Simulation summary

Q: What does TASK give for titanium substituting for hafnium near the interface of amorphous HfO2 on amorphous SiO2 (0.4 Å into the amorphous HfO2 from interface 2, at a site bonded to 7 O) (remark: one site in one model; shallow levels aren't counted; includes a wider rearrangement of the stack)?
A: The energetically favored charge state with the Fermi level at the top of the valence band of amorphous HfO2 is 0.00 e and the stable charge state with the Fermi level at the conduction band minimum of a-HfO2 is -4 e.

Task: estimate the r²SCAN+rVV10 result for wurtzite-type ZnO with magnesium substituted on 16.7% of the cation sites ((0001) film at +1% biaxial strain, one quasi-random Zn40Mg8O48 cell).
Answer: density 5.238 g/cm^3, effective polar phonon frequency normal to the c axis 416 cm-1 and effective polar phonon frequency for E ∥ c 381 cm-1

Q: What does HSE06 ΔSCF on r²SCAN geometries give for the boron-lithium pair (B_{Si}–Li_{i}) in α-quartz SiO2 (space group P3_221) (charge 0, atom: B with 4 O at 1.44 to 1.52 Å and 1 Li at 2.42 Å, part of the defect) (remark: such values missed their lab check, which had only other elements)?
A: The B 1s binding energy minus that of boron substituting for silicon in charge state -1 is 1.38 eV.

Task: estimate the PBEsol result for perovskite CaHfO3 ((110) film at -2% biaxial strain, space group Pnma, pseudocubic axes a ≤ b, single domain at 0 K and fixed strain) (remark: not checked against measurements).
Answer: large-signal out-of-plane permittivity over ±1 MV/cm 25.4, P(1 MV/cm) − P(0) along the film normal 2.16 μC cm⁻² and electrostatic energy density stored at 1 MV/cm along the film normal 1.08 J/cm³